Calculated properties

| crystal | space group | case | measured | functional | remark | surface energy [J/m²] |
|---|---|---|---|---|---|---|
| 6R-CaSi2 | R-3m | (11-20) surface, 9.7 Å film | - | PET-OMat-S (machine-learned potential) | - | 0.91 |
| hexagonal ZnTe (11-20) | P6_3mc | 8.6 Å thick layer | ZnTe (F-43m): surface energy = 0.56 J/m² ((110) face, fracture energy, fracture experiments) | PBEsol | - | 0.29 |
| Pd2Au3 (100) | C2/m | 4.0 Å thick layer | - | PET-OMat-S (machine-learned potential) | - | 1.14 |
| ordered TiSi0.5Ge0.5 (100) | C2/m | 6.5 Å thick layer | - | LDA | - | 1.31 |
| ordered CdSe0.5Te0.5 (11-20) | P3m1 | 9.1 Å thick layer | - | PET-MAD-S 1.6 (machine-learned potential) | - | 0.25 |
| ZrSiO4 (110) | I4_1/amd | 4.6 Å thick layer | - | PBE | doubtful: it includes the strain energy of another functional's geometry | 1.07 |
| Fe5Ni | R-3m | (11-20) surface, 7.8 Å film | - | PBE | - | 0.81 |
| rocksalt ZnO (001) | - | 6.4 Å thick layer | - | PET-OMat-S (machine-learned potential) | - | 0.57 |
| AlB2-type VB2 | P6/mmm | (11-20) surface, 9.0 Å film | - | r2SCAN | doubtful: it includes the strain energy of another functional's geometry | 3.23 |
| orthorhombic ZnGeN2 | Pna21 | (100) surface, 13.6 Å film | - | PBEsol | - | 1.76 |
| Pb3HgSeTe3 (010) | Amm2 | 12.1 Å thick layer | - | MACE-MPA-0 (machine-learned potential) | - | 0.14 |
| B2 CsI (110) | - | 15.9 Å thick layer | - | r2SCAN | doubtful: it includes the strain energy of another functional's geometry | 0.13 |
| Be2Cd3S4Te | I-4m2 | (100) surface, 5.8 Å film | - | PET-OMAD-S (machine-learned potential) | - | 0.40 |
| PbSnSTe (11-20) | R3m | 6.5 Å thick layer | - | PBEsol | - | 0.43 |
| fluorite-type CoSi2 (111) | Fm-3m | 18.3 Å thick layer | - | LDA | - | 1.80 |
| ordered In0.5Al0.5N (11-20) | P3m1 | 8.3 Å thick layer | - | PBE | doubtful: it includes the strain energy of another functional's geometry | 1.39 |